{"formula": "a-InGaZnO4 (cooling rate 3 K/ps)", "case": "O atom (neighbours Ga at 1.83 Å (which has 4 O), Zn at 1.88 Å (4 O), Zn at 2.02 Å (4 O)), defect-free, quenched sample 7, 1 eV broadening, energy scale calibrated to ZnO's measured peak", "xc": "r2SCAN with half a core hole", "remark": "not checked against measurements; a learned potential made the glass", "oxygen K-edge photoabsorption cross section at peak 1 of 3 [Mb]": 1.08, "O K-edge absorption cross section at the 2nd of 3 peaks [Mb]": 1.06, "oxygen K-edge X-ray absorption cross section at peak 3 of 3 [Mb]": 0.67}